Relaxed structures from a DFT study of the aqueous cleavage of the Si-Ge bond of SiH(GeH3)2-GeH3 (a cluster model of SiGe) by OH⁻ with N(CH3)4⁺; 3 further explicit waters, its parts already together

They can include metastable forms and fragments. Learned potentials proposed many of the starting structures.

The reactants' complex (4 C, 3 Ge, 29 H, 1 N, 4 O and 1 Si atoms, singlet), relaxed in B3LYP-D4 in a continuum of water:
42
pbc="F F F"
Ge -0.753 -1.502 -2.608
Si 1.591 -1.267 -3.028
Ge 2.277 1.021 -3.161
Ge 2.865 -2.386 -1.342
O -3.369 -0.981 0.733
C -1.257 2.066 1.779
N -0.279 1.877 0.658
C 0.457 0.584 0.847
C 0.699 3.012 0.653
C -1.018 1.848 -0.646
O -1.854 -1.981 2.612
O 0.009 -3.134 1.176
O -0.45 -0.61 4.329
H -1.572 -0.407 -3.322
H -1.245 -2.878 -3.109
H -1.049 -1.414 -1.101
H 1.878 -1.905 -4.345
H 1.223 1.886 -3.883
H 2.5 1.611 -1.756
H 3.606 1.134 -3.94
H 2.729 -1.648 0.004
H 4.362 -2.419 -1.722
H 2.388 -3.841 -1.147
H -2.818 -1.012 -0.063
H -1.953 1.22 1.778
H -1.795 3.007 1.615
H -0.699 2.103 2.722
H 0.988 0.623 1.804
H -0.27 -0.235 0.847
H 1.164 0.463 0.019
H 1.401 2.862 -0.175
H 1.232 3.016 1.611
H 0.145 3.949 0.52
H -0.295 1.689 -1.454
H -1.533 2.807 -0.775
H -1.74 1.025 -0.618
H -2.359 -2.662 3.078
H -2.781 -1.373 1.465
H -0.724 -2.695 1.727
H 0.025 -2.634 0.347
H -1.018 -1.132 3.663
H -0.711 0.314 4.208

The products' complex (4 C, 3 Ge, 29 H, 1 N, 4 O and 1 Si atoms, singlet), relaxed in B3LYP-D4 in a continuum of water:
42
pbc="F F F"
Ge -3.374 -1.604 0.719
Si -2.922 0.706 1.221
Ge -3.216 1.939 -0.83
Ge 2.218 -3.7 0.437
O -1.479 0.913 1.895
C 0.012 -0.471 -1.053
N 1.164 0.347 -1.549
C 2.213 0.429 -0.481
C 0.685 1.727 -1.884
C 1.744 -0.295 -2.772
O 1.976 1.153 3.113
O 0.179 -0.961 2.615
O 0.216 2.869 1.72
H -3.351 -2.506 1.98
H -2.343 -2.21 -0.262
H -4.766 -1.801 0.067
H -4.058 1.153 2.097
H -4.714 2.222 -1.117
H -2.673 1.206 -2.079
H -2.51 3.318 -0.797
H 0.721 -3.491 0.729
H 2.487 -3.431 -1.054
H 3.043 -2.724 1.291
H -0.122 3.602 2.255
H -0.387 0.003 -0.15
H 0.372 -1.479 -0.823
H -0.754 -0.507 -1.836
H 1.773 0.901 0.403
H 2.547 -0.587 -0.243
H 3.049 1.028 -0.86
H -0.079 1.65 -2.666
H 1.539 2.317 -2.237
H 0.258 2.175 -0.98
H 2.089 -1.301 -2.505
H 2.583 0.317 -3.124
H 0.962 -0.35 -3.539
H 1.443 0.339 2.971
H 1.446 1.842 2.654
H 0.414 -1.468 1.823
H -0.498 -0.278 2.303
H 2.61 -5.148 0.781
H -0.5 2.153 1.767

An intermediate (4 C, 3 Ge, 29 H, 1 N, 4 O and 1 Si atoms, singlet), relaxed in B3LYP-D4 in a continuum of water:
42
pbc="F F F"
Ge 0.864 -1.632 4.15
Si 0.205 -0.496 2.158
Ge 3.049 0.205 2.114
Ge -0.041 1.87 2.327
O -3.297 -1.277 -1.711
C -0.558 1.367 -1.815
N 0.584 0.603 -2.413
C 1.813 0.811 -1.581
C 0.242 -0.857 -2.444
C 0.835 1.089 -3.809
O -1.91 -3.016 0.065
O -1.474 -1.034 1.995
O -3.197 0.424 0.431
H 1.371 -0.631 5.212
H 2.005 -2.644 3.894
H -0.298 -2.432 4.805
H 0.621 -1.042 0.848
H 3.586 1.406 1.218
H 3.951 0.491 3.394
H 3.953 -0.94 1.476
H -1.525 2.334 2.414
H 0.576 2.62 1.125
H 0.659 2.405 3.599
H -3.304 -0.591 -0.997
H -0.729 0.996 -0.799
H -1.448 1.206 -2.433
H -0.291 2.43 -1.792
H 1.613 0.446 -0.569
H 2.64 0.251 -2.033
H 2.043 1.883 -1.56
H 0.051 -1.19 -1.417
H -0.654 -0.991 -3.06
H 1.09 -1.403 -2.873
H -0.073 0.931 -4.402
H 1.672 0.52 -4.23
H 1.082 2.157 -3.765
H -2.398 -2.497 -0.61
H -4.226 -1.53 -1.821
H -1.978 -1.11 2.82
H -2.552 -0.061 1.005
H -1.752 -2.368 0.786
H -2.799 1.298 0.296

An intermediate (4 C, 3 Ge, 29 H, 1 N, 4 O and 1 Si atoms, singlet), relaxed in B3LYP-D4 in a continuum of water:
42
pbc="F F F"
Ge 2.492 0.977 2.228
Si 2.001 -1.322 1.777
Ge 0.335 -2.147 3.289
Ge -1.226 -3.061 -0.537
O 3.027 2.11 -1.814
C -2.566 0.806 -1.219
N -1.621 1.446 -0.248
C -0.238 1.452 -0.827
C -1.618 0.664 1.032
C -2.057 2.853 0.024
O 2.312 -0.544 -2.201
O -0.081 -1.084 -3.583
O 1.551 -1.527 0.188
H 1.226 1.851 2.32
H 3.41 1.588 1.145
H 3.239 1.084 3.578
H 3.255 -2.091 2.021
H 0.838 -1.938 4.736
H -1.008 -1.408 3.148
H 0.077 -3.657 3.099
H -2.611 -2.803 0.209
H -1.411 -4.642 -0.67
H -1.8 -2.735 -2
H 3.123 2.187 -0.853
H -3.57 0.804 -0.777
H -2.557 1.389 -2.148
H -2.23 -0.219 -1.408
H 0.066 0.417 -1.006
H 0.437 1.927 -0.107
H -0.255 2.015 -1.766
H -0.913 1.136 1.726
H -1.302 -0.361 0.809
H -2.632 0.671 1.448
H -2.044 3.409 -0.921
H -3.07 2.83 0.441
H -1.359 3.301 0.74
H 3.047 -1.078 -2.536
H 2.105 -0.913 -1.304
H 2.782 1.166 -1.955
H 0.758 -0.898 -3.107
H -0.598 -1.628 -2.962
H 0.685 -2.028 -0.008
